First-principles data

formula & symmetry & functional & D(E) averaged from about 0.2 eV below to about 0.2 eV above E$_F$ [states/eV per atom] & spin polarization around the Fermi energy [%] & largest on-site spin moment [μB] \\
\hline
MnFe$_5$Sn$_2$Ge$_2$ & Cm, #8 & PBE+rVV10L & 0.526 & -5.78 & 2.208 \\